r2SCAN+rVV10 run on β-Si₃N₄(0001) slab with 6.0 NH₂ and 6.0 NH surface sites per nm², reaction N-H* + SiH3(NiPr2) → N-SiH2(NiPr2)* + H2 (first ligand exchange), 1.50 nm² cell (remark: this method missed its lab check on barriers; a higher saddle may lie on the way) finished: ΔE‡ relative to the adsorbed reactants = 1.45 eV, ETS relative to the separated reactants = 0.89 eV, reverse activation barrier Ea,r with respect to the adsorbed products = 1.92 eV, overall barrier for reaction and desorption, taken as the largest uphill energy difference from any earlier to any later state = 1.45 eV
HSE06-D3(BJ)//r2SCAN+rVV10 run on hydroxylated α-cristobalite SiO₂(101) with 4.9 single silanols per nm², reaction O-H* + SiH(NMe2)3 → O-SiH(NMe2)2* + HNMe2 (first ligand exchange), 1.63 nm² cell (remark: r2SCAN+rVV10 missed its lab check on barriers) finished: activation energy with respect to the adsorbed reactant = 0.51 eV, transition state energy with respect to the isolated reactants = -0.49 eV, Eb,rev referenced to the adsorbed products = 1.04 eV, energetic span of the reaction path, desorption included (largest rise from any state to a later one) = 0.51 eV
ωB97M-V//r2SCAN+rVV10 run on H-passivated Si(100)-2×1 with each dimer atom bonded to one H, reaction Si-H* + Hacac → Si-acac* + H2 (Hacac = acetylacetone (enol)), 1.18 nm² cell (remark: r2SCAN+rVV10 missed its lab check on barriers; a higher saddle may lie on the way) finished: energy barrier with respect to the adsorbed state = 1.61 eV, TS energy relative to separated reactants = 1.07 eV
r2SCAN+rVV10 run on clean Ge(001)-2×1, reaction AsH2C(CH3)3(g) → AsHC(CH3)3* + H* (dissociative adsorption) at neighbouring atoms of two dimers in one row (bare Ge and bare Ge), 2.56 nm² cell (remark: this method missed its lab check on barriers) finished: activation energy with respect to the adsorbed reactant = 0.58 eV, transition state energy with respect to the isolated reactants = -0.72 eV, energy barrier of the reverse step = 0.92 eV
rev-vdW-DF2//r2SCAN+rVV10 run on amorphous HfO₂ with 6.7 OH per 100 Å² of surface, reaction O-H* + Hf(NO3)4 → O-Hf(NO3)3* + HNO3, 1.19 nm² cell (remark: r2SCAN+rVV10 missed its lab check on barriers; a lower, reacted state exists; one patch of a glass that a learned potential made) finished: energy barrier with respect to the adsorbed state = 0.89 eV
ωB97M-V//r2SCAN+rVV10 run on LiF (100) surface, ligand transfer F* + HCl → Cl* + HF, which hands Cl to a top Li atom (originally bonded to 5 F), 1.18 nm² cell (remark: r2SCAN+rVV10 missed its lab check on barriers; a lower path may exist) finished: reaction barrier with respect to the adsorbed reactant = 0.84 eV, TS energy relative to separated reactants = 0.59 eV, reverse barrier height referenced to the adsorbed products = 0.69 eV
HSE06-D3(BJ)//r2SCAN+rVV10 run on clean InP(110), reaction SiH4(g) → SiH3* + H* (dissociative adsorption; SiH3 goes to the P atom and H to the In atom) at two top atoms that surface each other across a trough (bare In and bare P), 1.47 nm² cell (remark: r2SCAN+rVV10 missed its lab check on barriers) finished: ΔE‡ relative to the adsorbed reactants = 0.32 eV, ETS relative to the separated reactants = -0.13 eV, Ea (reverse) = 0.35 eV, overall barrier height, max(Ej − Ei) over all states i and later states j = 0.32 eV
HSE06-D3(BJ)//r2SCAN+rVV10 run on otherwise clean Ge(001)-(2×1) surface, reaction SiH2* → SiH* + H* (decomposition of an adsorbed fragment; the group's H moves to a surface Ge atom that is bonded to its site) bridging neighbouring atoms of two dimers in one row (Ge and Sn), 2.56 nm² cell (remark: r2SCAN+rVV10 missed its lab check on barriers; the surface rearranged as it relaxed) finished: reaction barrier referenced to the starting point of the path = 0.98 eV
HSE06-D3(BJ)//r2SCAN+rVV10 run on (2×1) structure of the clean Si₀.₇₅Ge₀.₂₅(001) surface, reaction AsH3(g) → AsH2* + H* (dissociative adsorption) at the two atoms of one dimer (bare Si and bare Si), 2.41 nm² cell (remark: r2SCAN+rVV10 missed its lab check on barriers; one random arrangement of the alloy) finished: activation energy with respect to the adsorbed reactant = 0.68 eV, transition state energy with respect to the isolated reactants = -0.49 eV, energy barrier of the reverse step = 2.04 eV
optB88-vdW//r2SCAN+rVV10 run on clean Ru(0001), reaction MoCp2H2 → MoH(C5H5)2* + H* (MoCp2H2 = bis(cyclopentadienyl)dihydridomolybdenum), 1.01 nm² cell (remark: r2SCAN+rVV10 missed its lab check on barriers; a higher saddle may lie on the way; a lower path may exist; a structure isn't fully relaxed; crowded by its periodic images; the adsorbed molecule has a nearly broken bond) finished: energy barrier with respect to the adsorbed state = 1.64 eV
RPBE//r2SCAN+rVV10 run on stepped 4H-SiC(0001) surface with bilayer steps, H-terminated except at the reaction site, reaction SiH3* + H* → SiH2* + H2(g) (elimination from an adsorbed fragment; the group's H leaves with the other site's H, and its Si atom bonds to that site) at two neighbouring atoms of a step's edge (C-SiH3 and C-H), 2.62 nm² cell (remark: not checked against measurements) finished: reaction barrier referenced to the starting point of the path = 3.26 eV, Eb,rev referenced to the adsorbed products = 1.20 eV
r2SCAN+rVV10 run on clean (100)-oriented TiN surface, reaction Mo(C6H6)2 → C12H11Mo* + H* (by C-H scission, on the surface's metal atoms) at a full inhibitor layer of acetylacetone (enol) (bound by Hacac → C5H7O2* + ½ H2; 3.4 per nm²), 1.78 nm² cell (remark: not checked against measurements; from a constrained structure, not a true saddle; its electronic state is in doubt) finished: energy barrier with respect to the adsorbed state = 5.34 eV
RPBE//r2SCAN+rVV10 run on hydroxylated α-Al₂O₃(0001) with 15.3 bridging OH/nm², reaction O-H* + O-AlMe2* → (O)2AlMe* + CH4 (later ligand exchange; following O-H* + AlMe3 → O-AlMe2* + CH4; the grafted Al is bonded to one O and one OH of the surface), 1.37 nm² cell (remark: r2SCAN+rVV10 missed its lab check on barriers) finished: activation energy Ea = 0.77 eV, Eb,rev referenced to the adsorbed products = 2.26 eV
RPBE//r2SCAN+rVV10 run on fluorinated rutile GeO2(110), with 5.6 terminal F and 5.6 bridging F per nm², etch step *GeF2 + HCl(g) → *GeF2-Cl + H (on 1 O) (HCl splitting its H-Cl bond), at a site with one Ge that starts bonded to O at 1.84, O at 1.84, O at 1.86, O at 1.86, F at 1.92 and F at 1.92 Å, 1.07 nm² cell (remark: not checked against measurements; sensitive to the slab's thickness) finished: reaction barrier measured from the adsorbed initial state = 2.92 eV, barrier height relative to the separated reactants = 2.94 eV
HSE06-D3(BJ)//r2SCAN+rVV10 run on AlN (10-10) facet with one Al–NH₂ bond per top Al and one N–H bond per top N, reaction N-AlMe(OiPr)* + N → N-Al(OiPr)(CH2)* + NH (hydrogen abstraction by a radical; following N-H* + AlMe2(OiPr) → N-AlMe(OiPr)* + CH4; the grafted Al is bonded to one N and one NH2 of the surface), 0.93 nm² cell (remark: not checked against measurements) finished: ΔE‡ relative to the adsorbed reactants = 0.80 eV, ETS relative to the separated reactants = 0.67 eV, reverse activation barrier Ea,r with respect to the adsorbed products = 0.15 eV, overall barrier for reaction and desorption, taken as the largest uphill energy difference from any earlier to any later state = 0.82 eV
r2SCAN+rVV10 run on clean Cu(111), reaction SiH(NMe2)3 → SiH(NMe2)2* + NMe2* (SiH(NMe2)3 = tris(dimethylamino)silane), 0.88 nm² cell (remark: this method missed its lab check on barriers) finished: energy barrier with respect to the adsorbed state = 1.07 eV, TS energy relative to separated reactants = -0.08 eV